First-principles data

## VN (space group P-62m), (20-21) surface plane
r²SCAN results
electron work function: 4.64 eV
experiment: VN (Fm-3m): work function 2.75 eV (thermionic emission)

## Ni9Ge (space group P4/m), (121) surface plane
r²SCAN results
electron work function: 4.89 eV

## FeNi2Ge3 (space group Pnma), (011) surface plane
PBEsol results
electron work function: 4.57 eV

## full-Heusler ScPd2Pb, (211) surface plane
r²SCAN results
electron work function: 3.92 eV